HSE06 gives Pb2V3O8 in No. 12 (using the Pb2Ti3O8 cell parameters) a maximum site-projected spin moment of 1.028 Bohr magnetons. r2SCAN predicts that Eu3HgSTe3 in No. 160 has a total magnetic moment per atom of 2.62 Bohr magnetons per atom. HSE06 predicts that YSnGe in No. 194 has an average volume per atom of 24.8 Å3/atom. HSE06 predicts that Mg2SiO4 in No. 164 has a photon energy at which the absorption coefficient reaches 10 μm⁻¹ of 7.705 eV, a reflectivity at 589 nm of 5.399 %, a real part of the complex refractive index at 589 nm of 1.605, an extinction coefficient κ (λ = 589 nm) of 0.000, a real part of the complex refractive index at 193 nm of 1.764 and an extinction coefficient κ (λ = 193 nm) of 0.000. In the lab, Mg2SiO4 (forsterite) shows a refractive index of 1.67 (at 589 nm, single value for birefringent crystal). r2SCAN gives monoclinic NbTe2 in C2/m (+2.25% uniaxial strain along [010], other dimensions held) an average nearest-neighbor distance of 2.756 angstrom, a shortest Nb–neighbor distance in the first coordination shell of 2.678 angstrom and a maximum first-shell bond length around niobium of 2.937 angstrom. r2SCAN gives YB6 in No. 221 (+2% biaxial strain in (110), no Poisson relaxation) an electronic DOS in a window of about ±0.2 eV centered on the Fermi energy of 0.123 states/eV per atom, a strain energy E_s of 9.491 meV/atom and an average in-plane stress (tensile positive) of 7.679 GPa. DD-r²SCANH predicts that C6H11NO5 in No. 1 has a calculated minimum direct band gap of 9.319 eV. r2SCAN gives La4CuO7 in C2/m (at 20 GPa) a lattice constant a of 12.98 angstrom, a cell length b of 3.928 angstrom, a lattice parameter c of 8.718 angstrom, a density of 7.547 g cm⁻³, an average nearest-neighbor distance of 2.135 angstrom and a shortest La–neighbor distance in the first coordination shell of 2.211 angstrom. PET-OMat-S (machine-learned potential) predicts that PbCd6S7 in No. 160 has an enthalpy of formation of -0.60 eV/atom. MACE-MPA-0+D3(BJ) (machine-learned potential) predicts that CaLa2ZrO6 in No. 146 has a lowest optical phonon frequency at Γ (imaginary shown as negative) of 111.6 1/cm. r2SCAN gives FeSi-type RhSn a calculated VBM–CBM gap of 0.00 eV. MACE-MPA-0 (machine-learned potential) predicts that Rb2LiCrI6 in P-3m1 (-2.25% biaxial strain in the (0001) plane) has an average volume per atom of 38.6 Å3/atom.